DFT results

Within transition-state theory on rev-vdW-DF2//r²SCAN+rVV10, the reaction [C4H9S]* + MoO2Cl2 → Cl* + [C4H9S]MoO2Cl at a full inhibitor layer of butanethiol (bound by BuSH → C4H9S* + ½ H2; 6.1 per nm²), less one molecule per cell, on bare Cu(111) (1.48 nm² cell, gas at 10 Pa) (remark: not checked against measurements; from a constrained structure, not a true saddle; the top may be a constrained point on the way into the layer; with estimated vibrations) is found to have an Arrhenius activation energy of the reaction from the adsorbed state at 400 °C of 0.50 eV and a log10 of the forward rate constant from the adsorbed state (s⁻¹) at 400 °C of 9.5.
The reaction [C2H3O2]* + Mo(MeCp)(CO)2(NO) → [C2H3O2]Mo(MeCp)(CO)(NO)* + CO (Mo(MeCp)(CO)2(NO) = dicarbonyl(methylcyclopentadienyl)(nitrosyl)molybdenum) at a full inhibitor layer of acetic acid (bound by AcOH + OH* → C2H3O2* + H2O; 3.4 per nm²) on a-SiO2 with an OH site density of 4.1 sites/nm² (A = 1.45 nm², P = 10 Pa) was studied in transition-state theory on rev-vdW-DF2//r²SCAN+rVV10 (remark: not checked against measurements; from a constrained structure, not a true saddle; one patch of a glass that a learned potential made; the slab has a lower form; with estimated vibrations), where its Arrhenius activation energy of the reaction from the adsorbed state at 250 °C equals 1.56 eV, its log10 of the forward rate constant from the adsorbed state (s⁻¹) at 250 °C equals -2.1, its log10 of the backward rate constant (s⁻¹) at 250 °C equals 11.8 and its lg of the reactive collision probability at the surface at 250 °C equals -15.1.
Within transition-state theory on rev-vdW-DF2//r²SCAN+rVV10, the reaction O-H* + ZrCl4 → O-ZrCl3* + HCl at a full inhibitor layer of (dimethylamino)trimethylsilane (bound by SiMe3(NMe2) + H* → SiC3H9* + C2H7N; 2.5 per nm²), less one molecule per cell, on a-HfO2 with an OH site density of 6.7 sites/nm² (A = 1.19 nm², P = 10 Pa) (remark: not checked against measurements; one patch of a glass that a learned potential made; with estimated vibrations) is found to have an Arrhenius activation energy of the reaction from the adsorbed state at 250 °C of 0.72 eV, a log10 of the forward rate constant from the adsorbed state (s⁻¹) at 250 °C of 6.2, a log10 of the backward rate constant (s⁻¹) at 250 °C of 9.7 and a lg of the reactive collision probability at the surface at 250 °C of 0.0.
Within transition-state theory on r²SCAN+rVV10, the reaction HfCp(NMe2)3 → C11H22HfN3* + H* (by C-H scission; HfCp(NMe2)3 = (cyclopentadienyl)tris(dimethylamido)hafnium) at a full inhibitor layer of (dimethylamino)dimethyl(octyl)silane (bound by SiMe2(nOct)(NMe2) → SiC11H26N* + CH3*; 1.3 per nm²) on bare W(110) (1.48 nm² cell, gas at 10 Pa) (remark: not checked against measurements; an unconfirmed saddle; with estimated vibrations) is found to have an Arrhenius activation energy of the reaction from the adsorbed state at 250 °C of 1.10 eV, a log10 of the attempt frequency for reaction from the adsorbed state in s⁻¹ at 250 °C of 8.2, a log10 of the forward rate constant from the adsorbed state (s⁻¹) at 250 °C of -2.4, a log10 of the backward rate constant (s⁻¹) at 250 °C of 6.8 and a lg of the reactive collision probability at the surface at 250 °C of -13.4.
Within transition-state theory on rev-vdW-DF2//r²SCAN+rVV10, the reaction Ru(EtCp)(NC4H4) → C11H12NRu* + H* (by C-H scission, on the surface's metal atoms; Ru(EtCp)(NC4H4) = (ethylcyclopentadienyl)(pyrrolyl)ruthenium) at a full inhibitor layer of acetic acid (bound by AcOH → C2H3O2* + ½ H2; 5.6 per nm²) on clean TiN (100) facet (A = 1.78 nm², P = 10 Pa) (remark: not checked against measurements; from a constrained structure, not a true saddle; its electronic state is in doubt; with estimated vibrations) is found to have an Arrhenius activation energy of the reaction from the adsorbed state at 250 °C of 4.42 eV, a log10 of the forward rate constant from the adsorbed state (s⁻¹) at 250 °C of -29.5 and a lg of the reactive collision probability at the surface at 250 °C of -44.1.
Within transition-state theory on optB88-vdW//r²SCAN+rVV10, the reaction Hf(NMe2)4 → C8H23HfN4* + H* (by C-H scission; Hf(NMe2)4 = tetrakis(dimethylamido)hafnium) at a full inhibitor layer of 1-octanethiol (bound by OctSH → C8H17S* + ½ H2; 5.7 per nm²) on clean (0001) surface of ruthenium (A = 1.57 nm², P = 10 Pa) (remark: not checked against measurements; a structure isn't fully relaxed; from a constrained structure, not a true saddle; the inhibitors move aside, over an unknown barrier; with estimated vibrations) is found to have an Arrhenius activation energy of the reaction from the adsorbed state at 250 °C of 6.07 eV, a log10 of the forward rate constant from the adsorbed state (s⁻¹) at 250 °C of -49.8 and a lg of the reactive collision probability at the surface at 250 °C of -63.2.